Within r2SCAN+rVV10, the band of the Ru-C stretch of CH bonded to two C and Ru (mixed with the skeletal bend at C bonded to three C and Ru; skeletal bend at Ru bonded to five C and two O; one mode per cell) at the reacting site after the step O-H* + Ru(EtCp)(dmpd) → O-Ru(dmpd)* + EtCpH (dmpd = 2,4-dimethylpentadienyl) on α-cristobalite SiO₂(101) with a single-silanol density of 4.9 nm⁻² (1.6 nm² cell) (remark: the product may have lower forms) is found to have a mean length of the stretching bonds of 2.137 Å, a Cartesian force constant between the bond's two atoms (along the bond) of 8.6 eV/Å² and a share of the named motion in the band of 31 %.
Within r2SCAN+rVV10, the band of the Ge-H stretch of GeH bonded to Ge and two Si (one mode per cell) at the reacting site after the step Ge2H6(g) → Ge2H5* + H* (at the two atoms of one dimer (bare Ge and bare Ge)) on Si(001)-(2×1) slab with the remaining surface sites passivated by hydrogen (2.4 nm² cell) (remark: the product may have lower forms) is found to have a mean length of the stretching bonds of 1.539 Å and a Cartesian force constant between the bond's two atoms (along the bond) of 15.1 eV/Å².